Simulation summary

the reaction HN(CH3)2* → N(CH3)2* + H* on Si-terminated hexagonal MoSi2(10-11)
functional: RPBE//rev-vdW-DF2
remark: not checked against measurements
ΔE of reaction with adsorbates at infinite separation: -0.13 eV

methylated amorphous SiO2 (a model of SiOCH), with 2.8 Si-CH3 and 1.4 OH per nm², reaction O-H* + RuCp2 → O-Ru(C5H5)* + CpH (RuCp2 = bis(cyclopentadienyl)ruthenium), 1.45 nm² cell
functional: optB88-vdW//r2SCAN+rVV10
remark: not checked against measurements; one patch of a glass that a learned potential made; the slab may have a lower form
energy change of reaction from isolated reactants to adsorbed products: 0.16 eV
ΔE, separated reactants → separated products: 1.67 eV
gaseous product desorption energy: 1.51 eV

Ir(111) with 1.0×10¹⁴ Cl/cm² on its terrace, etch step *IrCl3 + *Cl → IrCl4(g) (the Ir is an adatom, and takes Cl from the terrace), 1.02 nm² slab cell
functional: RPBE//r2SCAN+rVV10
remark: not checked against measurements; the open-shell product is less sure
net reaction energy after product desorption: 2.68 eV
energy change on desorption of the gaseous product: 2.42 eV

a-Si3N4 surface bearing 4.3 NH2 groups and 4.3 NH groups per nm², reaction N-[C3H7Cl2Si]* + HfCl4 → N-HfCl3* + [C3H7Cl2Si]Cl at a full inhibitor layer of trichloro(propyl)silane (bound by Si(nPr)Cl3 + H* → SiC3H7Cl2* + HCl; 2.6 per nm²), in-plane cell area 1.16 nm²
functional: r2SCAN+rVV10
remark: not checked against measurements; its edge-sharing tetrahedra may be unusually reactive; one patch of a glass that a learned potential made; the slab has a lower form
energy change of reaction from isolated reactants to adsorbed products: 0.33 eV
ΔE, separated reactants → separated products: 0.84 eV

the reaction MoI3* → MoI2* + I* on Mo(110)
functional: RPBE//rev-vdW-DF2
remark: this method puts whole depositions too far uphill; a bond is so stretched that an adsorbate may be little more than its pieces
ΔE of reaction with adsorbates at infinite separation: -0.42 eV

clean Si(001)-2×1, with one Ga atom just under the site, reaction AsH3(g) → AsH2* + H* (dissociative adsorption) at the two atoms of one dimer (bare Si and bare Si), 2.36 nm² cell
functional: r2SCAN+rVV10
remark: not checked against measurements
reaction energy with the separated reactants as the zero of energy, to the product: -2.46 eV

amorphous Al2O3 surface with an OH density of 7.2 nm⁻², reaction [C4H9O3P]H* + MoO2Cl2 → [C4H9O3P]MoO2Cl* + HCl at a full inhibitor layer of butylphosphonic acid (bound by BuPO3H2 + OH* → PC4H10O3* + H2O; 5.4 per nm²), less one molecule per cell,, in-plane cell area 1.11 nm²
functional: rev-vdW-DF2//r2SCAN+rVV10
remark: not checked against measurements; one patch of a glass that a learned potential made; the reference layer relaxed to a lower form; the slab has a lower form
energy change of reaction from isolated reactants to adsorbed products: -0.20 eV
ΔE, separated reactants → separated products: -0.23 eV

clean (110) surface of tungsten, reaction [C5H7O2]* + HfCp2Cl2 → Cl* + [C5H7O2]Hf(C5H5)2Cl* (HfCp2Cl2 = dichlorobis(cyclopentadienyl)hafnium) at a full inhibitor layer of acetylacetone (enol) (bound by Hacac → C5H7O2* + ½ H2; 2.7 per nm²), in-plane cell area 1.48 nm²
functional: r2SCAN+rVV10
remark: not checked against measurements
energy change of reaction from isolated reactants to adsorbed products: 0.07 eV

CHCHC* dissociation to CCHC* + H* at the (111) surface of nickel
functional: r2SCAN+rVV10//rev-vdW-DF2
remark: not checked against measurements
ΔE of reaction with adsorbates at infinite separation: 0.15 eV

otherwise H-covered Si(001)-2×1, reaction SiH2(g) → SiH2* (addition to dangling bonds; the Si atom bridges the two sites) at the two atoms of one dimer (bare Ge and bare Ge), 2.36 nm² cell
functional: RPBE//r2SCAN+rVV10
remark: not checked against measurements; a structure isn't fully relaxed
E(product, best site found) − E(separated reactants): -2.61 eV

bare Ru(0001), reaction Hhfac → C5HF6O2* + H* (by C-H scission; Hhfac = hexafluoroacetylacetone (enol)), 1.01 nm² cell
functional: r2SCAN+rVV10
remark: not checked against measurements
energy change of reaction from isolated reactants to adsorbed products: -2.72 eV

the reaction SiF2N(CH3)2* → N(CH3)2* + SiF2* on Ni-terminated δ-Ni2Si(100) (axes b < a < c)
functional: RPBE//rev-vdW-DF2
remark: not checked against measurements
ΔE of reaction with adsorbates at infinite separation: 0.76 eV

reaction TiI4* + SiCl3* → TiI3* + SiCl3I* on Si-terminated TiSi(210) (axes b < c < a)
functional: RPBE//rev-vdW-DF2
remark: this method puts whole depositions too far uphill
ΔE of reaction with adsorbates at infinite separation: 0.74 eV

NH2NH* dissociation to NH2N* + H* at the (211) surface of rhodium
functional: optB88-vdW//rev-vdW-DF2
remark: not checked against measurements
ΔE of reaction with adsorbates at infinite separation: 0.01 eV

Si30C10O55H30 supercell representing OSG (SiCOH) with 1 terminal methyl per 3 Si, reaction Si-CH3 + H2O → Si-OH + CH4 of one molecule with one Si-CH3 bond, scission of one 1.83 Å bond chosen for its low-lying transition state, with 3 O and 1 C around the attacked silicon and 3 H and 1 Si around the leaving carbon, whose other bonds lie 110°, 111° and 112° from it
functional: rev-vdW-DF2 on r2SCAN+rVV10 geometries
remark: the same calculation in r2SCAN+rVV10 missed its lab check on reaction energies; the glass is a bond-switching model
reaction energy E_rxn (w.r.t. the isolated molecule and bare glass, by-product outgassed, negative if downhill): -1.20 eV

COOH* dissociation to CO2* + H* at the (0001) surface of cobalt
functional: rev-vdW-DF2
remark: not checked against measurements
ΔE of reaction with adsorbates at infinite separation: -0.15 eV

reaction SiCl* + H* → HCl* + Si* on Ru/Si-terminated CsCl-type RuSi(110)
functional: rev-vdW-DF2
remark: not checked against measurements
ΔE of reaction with adsorbates at infinite separation: 1.45 eV

H-elimination step cyclo[C(CH2CH3)CH2CH2CH2CH]* → cyclo[C(CH2CH3)CH2CH2CHCH]* + H* on an IrAl(110) slab with Al/Ir termination
functional: optB88-vdW//rev-vdW-DF2
remark: not checked against measurements
ΔE of reaction with adsorbates at infinite separation: -0.14 eV

the reaction CH3C(CH2)(CH3)N* → CH3C(CH2)CH3* + N* on Si-terminated Mo5Si3(110)
functional: r2SCAN+rVV10//rev-vdW-DF2
remark: not checked against measurements
ΔE of reaction with adsorbates at infinite separation: -0.30 eV

AlN(0001), with NH2 on three in four of the top Al atoms and NH3 on the rest, reaction N-H* + RuCp2 → N-Ru(C5H5)* + CpH (RuCp2 = bis(cyclopentadienyl)ruthenium), 1.00 nm² cell
functional: r2SCAN+rVV10
remark: not checked against measurements; the gaseous product is hardly bound there; the polar slab has an unscreened field
energy change of reaction from isolated reactants to adsorbed products: 2.99 eV

CH3NH2* fragmentation step giving CH3* + NH2* on an Al3Sc(111) slab with an Al/Sc mixed termination
functional: optB88-vdW//rev-vdW-DF2
remark: not checked against measurements
ΔE of reaction with adsorbates at infinite separation: -0.67 eV

reaction Ti(N(CH3)2)2(NH)* → Ti(HN(CH3)2)(N(CH3)2)N* on N/Ti-terminated TiN(100)
functional: r2SCAN+rVV10//rev-vdW-DF2
remark: this method puts whole depositions too far uphill
ΔE of reaction with adsorbates at infinite separation: 1.05 eV

dissociation step C2H2(a) → 2 CH(a) on PtSi(011) with an outermost Si layer (cell edges b < a < c)
functional: optB88-vdW//rev-vdW-DF2
remark: not checked against measurements; the surface itself rearranges
ΔE of reaction with adsorbates at infinite separation: 1.83 eV

SiClI(a) → SiI(a) + Cl(a) on the Si-terminated (111) face of NiSi2
functional: rev-vdW-DF2
remark: not checked against measurements
ΔE of reaction with adsorbates at infinite separation: -0.36 eV

reaction Ta((CH3)3CN)(N(CH3)2)(NH2)* → Ta((CH3)3CN)(N(CH3)2)* + NH2* on N-terminated ε-TaN(10-11)
functional: optB88-vdW//rev-vdW-DF2
remark: this method puts whole depositions too far uphill
ΔE of reaction with adsorbates at infinite separation: -0.27 eV

Si(111), with one H on each top Si atom, etch step (*Si)3SiH + F2(g) → (*Si)2SiHF + *SiF (F2 breaking the Si-Si back bond), 1.15 nm² cell
functional: r2SCAN+rVV10
remark: not checked against measurements
reaction energy with the separated reactants as the zero of energy: -6.52 eV

otherwise H-covered Ge(001)-2×1, with one Sb atom as the first atom's partner in its dimer, reaction Cl* + H* → HCl(g) (recombinative desorption) at neighbouring atoms of two dimers in one row (Ge-Cl and Ge-H), no H on Sb, 2.56 nm² cell
functional: rev-vdW-DF2//r2SCAN+rVV10
remark: not checked against measurements
reaction energy including product desorption: 1.88 eV

native oxide of tungsten, modeled as amorphous WO3 with 4.1 OH per nm², reaction O-H* + RuCp2 → O-Ru(C5H5)* + CpH (RuCp2 = bis(cyclopentadienyl)ruthenium), in-plane cell area 1.46 nm²
functional: optB88-vdW//r2SCAN+rVV10
remark: not checked against measurements; one patch of a glass that a learned potential made
energy change of reaction from isolated reactants to adsorbed products: -0.32 eV

the reaction CH3CH(CH3)N* → CH3C(CH3)N* + H* on Ni/Si-terminated NiSi(111)
functional: r2SCAN+rVV10//rev-vdW-DF2
remark: not checked against measurements
ΔE of reaction with adsorbates at infinite separation: -0.19 eV

SiH2N(CH3)2* fragmentation step giving N(CH3)2* + SiH2* on a CoSi(100) slab with an Co/Si mixed termination
functional: r2SCAN+rVV10//rev-vdW-DF2
remark: not checked against measurements; the slab's lower magnetic state isn't used
ΔE of reaction with adsorbates at infinite separation: 0.29 eV

the reaction Mo(HCl)(NH2)Cl* → Mo(NH2)Cl* + HCl* on Mo/N-terminated β-Mo2N(001)
functional: r2SCAN+rVV10//rev-vdW-DF2
remark: this method puts whole depositions too far uphill; the program warned about an electronic state
ΔE of reaction with adsorbates at infinite separation: 0.04 eV

amorphous TiO2 surface with an OH density of 4.1 nm⁻², reaction O-H* + Ru(EtCp)2 → O-Ru(EtCp)* + EtCpH (Ru(EtCp)2 = bis(ethylcyclopentadienyl)ruthenium) at a full inhibitor layer of acetylacetone (enol) (bound by Hacac + OH* → C5H7O2* + H2O; 2.0 per nm²), in-plane cell area 1.46 nm²
functional: r2SCAN+rVV10
remark: not checked against measurements; one patch of a glass that a learned potential made
energy change of reaction from isolated reactants to adsorbed products: 0.94 eV
ΔE, separated reactants → separated products: 0.78 eV